DFT results

[rev-vdW-DF2//r2SCAN+rVV10] OH-terminated α-cristobalite SiO2(101), 4.9 single SiOH/nm², reaction O-La(iPrCp)2* + O3 → O-La(iPrCp)(iPrCpO3)* (oxidant's insertion; following O-H* + La(iPrCp)3 → O-La(iPrCp)2* + iPrCpH; the grafted La is bonded to two O and two OH of the surface), 1.63 nm² simulation cell (remark: not checked against measurements; an electron probably moves on adsorption; the reference surface relaxed to a lower form; the surface has already gained unpaired spins): pre-reaction adsorption energy, negative when bound = -0.81 eV